DFT results

Sc3Pd2Ni [P4/mmm]; r²SCAN+rVV10; enthalpy of formation: -0.77 eV per atom
wurtzite ZnS [P63mc]; DFT-HSE06; calculated bandgap: 3.31 eV [expt.: band gap 3.91 eV (2H, 2 K, gap at Gamma)]
Si3CSn2 [Imm2], +1.5% (100) biaxial strain, out-of-plane dimension fixed; mBEEF; calculated bandgap: 0.00 eV
Cd3HgS3Te [Pmm2]; GW (G0W0 from HSE06); calculated minimum vertical band gap: 1.131 eV